Computed values

[r2SCAN] CaCu2Zn2 (1 0 0) in I4/mmm, no. 139, 6.2 Å slab: mean nearest-neighbour (NN) spacing = 2.518 Å, film thickness (nucleus to nucleus) = 4.250 Å, shortest interatomic distance d_min = 2.294 Å
[BEEF-vdW] CaMgO8Ti4 in Amm2, no. 38: D(E) averaged from about 0.4 eV below to about 0.4 eV above EF = 0.488 states/eV per atom
[r2SCAN] BaSSe2 in P-421m, no. 113: unit-cell parameter a = 7.198 Å, cell parameter along the c axis = 4.347 Å
[r2SCAN+SOC] AgAl2SiSr in Imm2, no. 44: E_f = -0.34 eV/atom
[HSE06] Al2HfIr in Cmcm, no. 63: calculated band gap = 0.00 eV
[HSE06] Cr2HfN5Ti2 in R3m, no. 160, molybdenum at the titanium position (Mo_Ti) (site 1 of 2), sublattice concentration 1/8: total spin magnetic moment of the cell = 20.55 μB, largest on-site spin moment = 2.525 μB
[PBEsol+DMFT] BiGaIr2Nb2 in I-42d, no. 122: largest paramagnetic-state d-shell local moment at long times = 0.000 μB, largest equal-time local magnetic moment of any d shell = 1.699 μB
[r2SCAN+rVV10] orthorhombic SiS2 in Ibam, Ru substituting for Si, 1 in 16: total spin magnetic moment of the cell = 2 μB, largest on-site spin moment = 1.091 μB